Calculated properties

compound  system  theory  remark  result
Ge(111) surface with each topmost Ge atom bonded to one H atom  etch step (*Ge)SiH2(OH) + H2O(g) → *GeH + SiH2(OH)2(g) (H2O breaking the last Si-Ge back bond), 1.25 nm² cell  r²SCAN+rVV10  its k-points omit Γ, so the gap may be too wide  position of the slab's lowest empty electronic level after the step and loss of any gaseous product (vacuum level set to zero) -3.20 eV
α-cristobalite SiO2(101) with 4.9 single silanols per nm²  reaction O-WF5* + MeOH → O-WF4(OMe)* + HF (co-reactant's ligand exchange; following O-H* + WF6 → O-WF5* + HF; the grafted W is bonded to one O of the surface), 1.63 nm² cell  HSE06-D3(BJ)//r²SCAN+rVV10  -  position of the reacted slab's lowest empty electronic state relative to E_vac after release of any product gas -4.00 eV